Simulation summary

formula & case & method & remark & ⁶⁷Zn quadrupole coupling C_Q (eQV_zz/h) [MHz] \\
\hline
amorphous InGaZnO4 (cooled at 3 K/ps) & Zn atom (bonded to 5 O; 3.56 Å from the defect) at an O vacancy holding one H (charge -1; as H on metal; the missing O was bonded to 2 In, 1 Ga and 1 Zn; nearest metals Zn at 1.7 Å, Ga at 1.7 Å, In at 2.0 Å, In at 2.3 Å and Zn at 3.2 Å) & LAK on r2SCAN geometries & such values missed their lab check; a learned potential made the glass; it may ionize in a larger cell; metals trap two of the electrons, and in HSE06 such forms are almost never as stable as charge +1 & 13.4 \\